DFT results

We ran r2SCAN+D3(BJ) on a freestanding sheet of NbSe8Zr3 [R-3m, #166] (2-layer slab) and found that its vacuum work function is 5.24 eV.
When a (110)-oriented surface of CuGa2Pd3 [P4/mmm, #123] (8.9 Å thick film) is calculated with LDA, the vacuum work function is 5.00 eV.
We ran HISS on a (11-20)-oriented surface of Al6Ni3Pt [P3m1, #156] (8.1 Å thick film) and found that its vacuum work function is 4.81 eV.
When a (110) surface slab of In4ScY3 (slab thickness of about 10 Å) is calculated with HSE06, the vacuum work function is 3.58 eV.
When a (100)-oriented surface of AlAu2CaGa [I-4m2, #119] (4.1 Å thick film) is calculated with PBEsol, the vacuum work function is 3.87 eV.
When a (100)-oriented surface of CrHf2N4Ti [I-4m2, #119] (8.8 Å thick film) is calculated with HSE06, the vacuum work function is 2.32 eV.
We ran r2SCAN on a (100)-oriented surface of IrPd3 [I4/mmm, #139] (7.8 Å thick film) and found that its vacuum work function is 5.23 eV.
We ran HSE06 on a (11-20)-oriented surface of C2SSiTi4 [P-6m2, #187] (6.2 Å thick film) and found that its vacuum work function is 3.23 eV.
When a (001)-oriented surface of Pd5Se4 [P2_1/c, #14] (10.8 Å thick film) is calculated with HSE06, the vacuum work function is 5.39 eV.
When a (001)-oriented surface of InIrO4 [P2/c, #13] (10.6 Å thick film) is calculated with PBEsol, the vacuum work function is 5.79 eV.
We ran MS1 on the (101) surface of Rh3Si [I4/mcm] (8.6 Å film) and found that its vacuum work function is 4.81 eV.
When a (110) film of FeSi2 (about 8 Å thick, with Co for the outermost Fe) is calculated with WC, the vacuum work function is 4.91 eV.
We ran HSE06 on a (110)-oriented surface of Ag4Sn [I4/m, #87] (4.6 Å thick film) and found that its vacuum work function is 3.82 eV.
We ran r2SCAN on the (110) surface of Ir2Co2NiAl5 [P2/m] (5.3 Å film) and found that its vacuum work function is 4.50 eV.
When a (100)-oriented surface of CaGe2PdPt [I-4m2, #119] (4.3 Å thick film) is calculated with PBEsol, the vacuum work function is 4.01 eV.
We ran PBEsol on a (101)-oriented surface of CGa2V6 [I4/mmm, #139] (13.2 Å thick film) and found that its vacuum work function is 4.37 eV.
When a (110)-oriented surface of IrMgSc2 [Fm-3m, #225] (11.7 Å thick film) is calculated with HSE06, the vacuum work function is 4.03 eV.
When a (110)-oriented surface of Ir8Ru [I4/mmm, #139] (17.2 Å thick film) is calculated with r2SCAN, the vacuum work function is 5.58 eV.
When a (101)-oriented surface of CuSn4Ti [P4/mcc, #124] (6.3 Å thick film) is calculated with PBEsol, the vacuum work function is 4.13 eV.
When the (100) surface of V2O3 [C2/m] (9.9 Å film) is calculated with PBEsol, the vacuum work function is 5.04 eV. In experiments on V2O3 (R-3c), the work function is 4.9 eV (photoemission spectroscopy).
We ran BEEF-vdW on a (101) surface slab of Cu5Ta (approximately 10 Å in thickness, {301}-oriented with respect to the parent tetragonal axes) and found that its vacuum work function is 4.66 eV.
When a (100)-oriented surface of Cu2Ga7Sr3 [C2/m, #12] (9.1 Å thick film) is calculated with BEEF-vdW, the vacuum work function is 3.32 eV.
When a (101)-oriented surface of AuGe2Zr [P4/nmm, #129] (14.4 Å thick film) is calculated with HSE06, the vacuum work function is 4.92 eV.
We ran HSE06 on a (110) surface slab of thorium monoantimonide (ThSb) (slab thickness of about 11 Å) and found that its vacuum work function is 3.54 eV.